Computed values

formula, case, theory, remark, BDE_298 [kJ/mol]
gas-phase reaction Cu(hfac) → Cu + hfac, hfac: hexafluoroacetylacetonato, CCSD(T)//PBE0-D3(BJ), not checked against measurements; the program warned about an electronic state, 388.1
the gas-phase reaction Cu(OAc)2 → Cu(OAc) + OAc, -, CCSD(T)//PBE0-D3(BJ), not checked against measurements; the program warned about an electronic state, 366.2